Computed values

At the r2SCAN level, SmCr2Si2 in No. 139 shows a unscreened plasma energy of free electrons of 3.06 eV, a least unscreened plasma energy over polarisations of 2.65 eV, a lowest plasmon of 16.55 eV, a sunlight absorbed by an opaque piece of 52 %, a daylight through a 10 nm film of 22 % and a width of hyperbolic range of 0.00 eV. According to r2SCAN, CuCr4SnSe8 in F-43m has a states at Fermi level with spin-orbit coupling of 0.28 per eV per atom. At the r2SCAN+rVV10 level, C3H18N3Na3O9S3 in R-3 shows a mean Bader basin volume (Na) of 8.6 Å³, a mean Bader basin volume (C) of 7.5 Å³, a mean Bader basin volume (O) of 19.9 Å³, a mean Bader basin volume (N) of 13.9 Å³, a mean Bader basin volume (H) of 2.2 Å³ and a mean Bader basin volume (S) of 31.4 Å³. According to r2SCAN+rVV10 shifted to the HSE06 gap, ordered CaBr0.5Cl1.5 in No. 166 has a refractive index at 589 nm (across c) of 1.72 and a refractive index at 589 nm (along c) of 1.69. At the r2SCAN level, ThOsSi3 in No. 107 shows a field gradient Vzz (Th) of 6.03 ×10²¹ V/m², a field gradient's asymmetry (Th) of 0.00, a quadrupole coupling size (Th) of 454 MHz and a highest NQR line (Th) of 136 MHz. At the r2SCAN level, MnPd4Pt in No. 10 shows a states at the Fermi level per eV per atom of its element (Mn 3d) of 0.13, a states at the Fermi level per eV per atom of its element (Pd 4d) of 1.24 and a states at the Fermi level per eV per atom of its element (Pt 5d) of 1.28. At the r2SCAN+rVV10 level, Sr2SnSbP in No. 11 shows a bulk modulus of 36 GPa. According to r2SCAN, FeCo2 in No. 65 has a field gradient Vzz (Fe) of 1.28 ×10²¹ V/m² and a field gradient's asymmetry (Fe) of 0.20. At the r2SCAN level, the 119Sn Mössbauer spectrum of Mg12InSn3 in P4/mmm shows a mean isomer shift against CaSnO3 or SnO2 of 2.03 mm/s. At the r2SCAN level, TiGeAs in P4/nmm shows an interband ε2 (0.5 eV) of 20, an interband ε2 (0.75 eV) of 20, an interband ε2 (1 eV) of 17, an interband ε2 (1.25 eV) of 15, an interband ε2 (1.5 eV) of 13 and an interband ε2 (2 eV) of 19. At the r2SCAN+rVV10 level, BaRhGa in No. 129 shows a reflectance (450 nm) of 54 %, a reflectance (550 nm) of 46 %, a reflectance (633 nm) of 48 % and a reflectance (650 nm) of 50 %. According to r2SCAN, Sc2IO6 in P42/mnm has a mean Bader charge (Sc) of 2.13 e, a mean Bader charge (I) of 3.09 e and a mean Bader charge (O) of -1.23 e. According to r2SCAN, CrMnIr6 in No. 123 has a shear modulus of 202 GPa, a Young's modulus of 498 GPa, a Poisson ratio of 0.23, a density of 18.9 g/cm³, a hydrostatic bulk modulus of 307 GPa and a universal anisotropy index of 0.34. At the r2SCAN level, η-Mo6Ni6C shows a nearest neighbours (Mo–C) of 2.16 Å and a nearest neighbours (Ni–Ni) of 2.34 Å. At the r2SCAN level, the 99Ru Mössbauer spectrum of K4Ru2H7P4O18 in No. 14 shows an isomer shift against Ru metal (Ru) of -0.47 mm/s, a quadrupole coupling (Ru) of 0.15 mm/s, a field gradient Vzz (Ru) of 1.92 ×10²¹ V/m² and a field gradient's asymmetry (Ru) of 0.11. At the r2SCAN level, La3YNi4 in No. 25 shows a nearest neighbours (Ni–Ni) of 2.63 Å, a nearest neighbours (Y–Ni) of 2.85 Å and a nearest neighbours (La–Ni) of 2.90 Å. At the r2SCAN level, Ti5Ta2Co2Zn in P4/mbm shows a formation energy of -0.12 eV per atom. According to r2SCAN, Ca5Ni4 in C2/m has an elastic constant (C11) of 41.9 GPa, an elastic constant (C12) of 37.3 GPa, an elastic constant (C13) of 26.3 GPa, an elastic constant (C22) of 72.1 GPa, an elastic constant (C23) of 33.4 GPa and an elastic constant (C33) of 60.5 GPa. At the HSE06 level, paranatrolite (Na2Al2Si3O10·3H2O) shows a calculated band gap of 6.43 eV. According to r2SCAN, YCoAl4 in Cmcm has an absorption of a small sphere in water (400 to 700 nm) of 13 μm²/μm³ and an absorption of a small sphere in water (700 to 1350 nm) of 4.9 μm²/μm³. According to r2SCAN + spin-orbit coupling, FePd9Sb2 in No. 123 has a magnetic anisotropy constant of -0.16 MJ/m³, a magnetic anisotropy energy of -0.18 meV per magnetic atom and a spin magnetisation of 0.28 T. According to r2SCAN, FeCu2Zn8 in No. 12 has a nearest neighbours (Cu–Zn) of 2.57 Å, a nearest neighbours (Zn–Zn) of 2.60 Å and a nearest neighbours (Fe–Zn) of 2.63 Å. At the r2SCAN+U level, Na6FeF8 in No. 71 shows a volume of 13.0 Å³ per atom. At the r2SCAN+rVV10 level, Te3Se in No. 12 shows a volume of 29.6 Å³ per atom.